DFT results

According to MACE-MPA-0 (machine-learned potential), In3N6Sc2Y in Cm, No. 8 has a ΔE_f of -0.77 eV/atom.
At the r2SCAN level, B2 CoGa shows a DOS near E_F (about ±0.2 eV) of 0.631 states/eV per atom and a Fermi velocity averaged over the Fermi surface of 2.635 10⁵ m/s.
According to PBEsol, a sheet of zinc aluminum selenide (on the lattice of ZnAl2S4) has a DOS near E_F (about ±0.2 eV) of 0.191 states/eV per atom.
According to WC, beta-tin Si in I41/amd has a DOS near E_F (about ±0.2 eV) of 0.352 states/eV per atom and a Fermi velocity averaged over the Fermi surface of 12.81 10⁵ m/s.